Computed values

Task: estimate the r2SCAN with independent particles and HSE06's gap, where absorption reaches 1 per μm result for LiK5Sb2 [P63/mmc] (gap: HSE06, wavelength: 589, thickness: 50) (remark: by direct transitions alone, 0.30 eV above the indirect gap).
Answer: optical absorption edge taken at α = 1 μm⁻¹ 1.25 eV

Task: estimate the r2SCAN+rVV10 with independent particles and HSE06's gap, where absorption reaches 1 per μm result for AlKH2F2 [P4/mmm] (gap: HSE06, wavelength: 589, thickness: 500) (remark: by direct transitions alone, 0.35 eV above the indirect gap).
Answer: optical absorption edge taken at α = 1 μm⁻¹ 5.91 eV

Task: estimate the r2SCAN+rVV10 with independent particles and HSE06's gap, where absorption reaches 1 per μm result for LiScSe2 [R-3m] (remark: by direct transitions alone, 1.03 eV above the indirect gap).
Answer: optical absorption edge taken at α = 1 μm⁻¹ 3.00 eV

Q: What does r2SCAN+rVV10 with independent particles and HSE06's gap, where absorption reaches 1 per μm give for monoclinic Ga2O3 (remark: by direct transitions alone, 0.10 eV above the indirect gap)?
A: The optical absorption edge taken at α = 1 μm⁻¹ is 4.34 eV.

Q: What does r2SCAN with independent particles and HSE06's gap, where absorption reaches 1 per μm give for SnCsF3 [Pm-3m]?
A: The optical absorption edge taken at α = 1 μm⁻¹ is 2.33 eV.

Task: estimate the r2SCAN+rVV10 with independent particles and HSE06's gap, where absorption reaches 1 per μm result for KCuSe [P63/mmc].
Answer: optical absorption edge taken at α = 1 μm⁻¹ 1.43 eV

Task: estimate the r2SCAN+rVV10 with independent particles and r2SCAN+rVV10's gap, where absorption reaches 1 per μm result for NbSe2I2 [C2/m] (remark: by direct transitions alone, 0.19 eV above the indirect gap).
Answer: optical absorption edge taken at α = 1 μm⁻¹ 1.49 eV

Task: estimate the r2SCAN with independent particles and HSE06's gap, where absorption reaches 1 per μm result for CdYCsSe3 [Cmcm].
Answer: optical absorption edge taken at α = 1 μm⁻¹ 3.20 eV

Q: What does r2SCAN+rVV10 with independent particles and r2SCAN+rVV10's gap, where absorption reaches 1 per μm give for LiIn2PS2 [P-4m2]?
A: The optical absorption edge taken at α = 1 μm⁻¹ is 1.63 eV.

Task: estimate the r2SCAN+rVV10 with independent particles and HSE06's gap, where absorption reaches 1 per μm result for Sn3S2Br2 [C2/m] (remark: by direct transitions alone, 0.46 eV above the indirect gap).
Answer: optical absorption edge taken at α = 1 μm⁻¹ 1.82 eV

Task: estimate the r2SCAN with independent particles and HSE06's gap, where absorption reaches 1 per μm result for InSn2F5 [P-1] (remark: by direct transitions alone, 0.28 eV above the indirect gap).
Answer: optical absorption edge taken at α = 1 μm⁻¹ 3.60 eV

Q: What does r2SCAN with independent particles and LAK's gap, where absorption reaches 1 per μm give for SrRaSi [Pnma] (gap: own, wavelength: 589, thickness: 500)?
A: The optical absorption edge taken at α = 1 μm⁻¹ is 0.41 eV.

Task: estimate the an independent-particle absorption spectrum (r2SCAN, shifted to HSE06's gap) result for orthorhombic GeSe (remark: by direct transitions alone, 0.51 eV above the indirect gap).
Answer: optical absorption edge taken at α = 1 μm⁻¹ 1.65 eV

Q: What does r2SCAN+rVV10 with independent particles and HSE06's gap, where absorption reaches 1 per μm give for Li2SeCl6 [P1] (gap: HSE06, wavelength: 589, thickness: 500) (remark: by direct transitions alone, 0.15 eV above the indirect gap)?
A: The optical absorption edge taken at α = 1 μm⁻¹ is 3.66 eV.

Q: What does r2SCAN+rVV10 with independent particles and r2SCAN+rVV10's gap, where absorption reaches 1 per μm give for Cs2SeI6 [Fm-3m] (remark: by direct transitions alone, 0.35 eV above the indirect gap)?
A: The optical absorption edge taken at α = 1 μm⁻¹ is 1.20 eV.

Task: estimate the r2SCAN with independent particles and r2SCAN's gap, where absorption reaches 1 per μm result for Cd3Li2SiAs4 [C2].
Answer: optical absorption edge taken at α = 1 μm⁻¹ 0.76 eV

Task: estimate the r2SCAN+rVV10 with independent particles and G0W0's gap, where absorption reaches 1 per μm result for ReKP2 [P63/mmc] (remark: by direct transitions alone, 0.09 eV above the indirect gap).
Answer: optical absorption edge taken at α = 1 μm⁻¹ 1.14 eV

Task: estimate the r2SCAN+rVV10 with independent particles and r2SCAN+rVV10's gap, where absorption reaches 1 per μm result for Al2MgTe4 [R-3m] (remark: by direct transitions alone, 0.92 eV above the indirect gap).
Answer: optical absorption edge taken at α = 1 μm⁻¹ 2.01 eV

Q: What does r2SCAN+rVV10 with independent particles and HSE06's gap, where absorption reaches 1 per μm give for KN3 [C2/m] (gap: HSE06, wavelength: 589, thickness: 500)?
A: The optical absorption edge taken at α = 1 μm⁻¹ is 5.69 eV.

Task: estimate the an independent-particle absorption spectrum (r2SCAN+D4, shifted to HSE06's gap) result for GeAs2S [Pmmn].
Answer: optical absorption edge taken at α = 1 μm⁻¹ 0.54 eV, independent-particle electronic dielectric constant 11.32, long-wavelength birefringence in the independent-particle approximation 0.790, long-wavelength refractive index (IPA) 3.36 and calculated absorption onset relative to the band gap 0.03 eV

Task: estimate the r2SCAN+rVV10 with independent particles and HSE06's gap, where absorption reaches 1 per μm result for Zn2MgBN3 [P63mc].
Answer: optical absorption edge taken at α = 1 μm⁻¹ 1.90 eV

Task: estimate the r2SCAN with independent particles and HSE06's gap, where absorption reaches 1 per μm result for Li4BaSn4Te7 [P-3m1] (gap: HSE06, wavelength: 589, thickness: 30).
Answer: optical absorption edge taken at α = 1 μm⁻¹ 1.44 eV

Task: estimate the an independent-particle absorption spectrum (r2SCAN+D4, shifted to HSE06's gap) result for SbTeI [C2/m] (remark: by direct transitions alone, 0.49 eV above the indirect gap).
Answer: optical absorption edge taken at α = 1 μm⁻¹ 1.72 eV

Task: estimate the r2SCAN+rVV10 with independent particles and r2SCAN+rVV10's gap, where absorption reaches 1 per μm result for HfSiTe4 [Cmc21] (remark: by direct transitions alone, 0.45 eV above the indirect gap).
Answer: optical absorption edge taken at α = 1 μm⁻¹ 0.99 eV

Q: What does r2SCAN with independent particles and HSE06's gap, where absorption reaches 1 per μm give for CaS2C2N2 [P-421m] (gap: HSE06, wavelength: 546, thickness: 500) (remark: by direct transitions alone, 0.24 eV above the indirect gap)?
A: The optical absorption edge taken at α = 1 μm⁻¹ is 4.53 eV.

Q: What does r2SCAN+rVV10 with independent particles and HSE06's gap, where absorption reaches 1 per μm give for InSbO4 [I41md] (remark: 0.55 eV above the gap)?
A: The optical absorption edge taken at α = 1 μm⁻¹ is 2.81 eV.

Task: estimate the r2SCAN+rVV10 with independent particles and HSE06's gap, where absorption reaches 1 per μm result for Mo2Se3S [P3m1] (gap: HSE06, wavelength: 589, thickness: 500) (remark: by direct transitions alone, 0.65 eV above the indirect gap).
Answer: optical absorption edge taken at α = 1 μm⁻¹ 1.87 eV

Q: What does r2SCAN with independent particles and r2SCAN's gap, where absorption reaches 1 per μm give for Sn2CdMgP4 [Pc]?
A: The optical absorption edge taken at α = 1 μm⁻¹ is 1.50 eV.

Q: What does r2SCAN+rVV10 with independent particles and r2SCAN+rVV10's gap, where absorption reaches 1 per μm give for vacancy-ordered double perovskite Cs2TeBr6 [Fm-3m] (remark: by direct transitions alone, 0.28 eV above the indirect gap)?
A: The optical absorption edge taken at α = 1 μm⁻¹ is 2.38 eV.

Q: What does r2SCAN+rVV10 with independent particles and HSE06's gap, where absorption reaches 1 per μm give for AlLiCl4 [I-4] (gap: HSE06, wavelength: 589, thickness: 500) (remark: by direct transitions alone, 0.22 eV above the indirect gap)?
A: The optical absorption edge taken at α = 1 μm⁻¹ is 7.33 eV.

Task: estimate the r2SCAN+rVV10 with independent particles and HSE06's gap, where absorption reaches 1 per μm result for AuKTe [Pmma] (gap: HSE06, wavelength: 589, thickness: 500) (remark: by direct transitions alone, 1.07 eV above the indirect gap).
Answer: optical absorption edge taken at α = 1 μm⁻¹ 3.19 eV

Task: estimate the r2SCAN with independent particles and HSE06's gap, where absorption reaches 1 per μm result for ilmenite-type SnTiO3 [R-3] (remark: by direct transitions alone, 0.50 eV above the indirect gap).
Answer: optical absorption edge taken at α = 1 μm⁻¹ 2.68 eV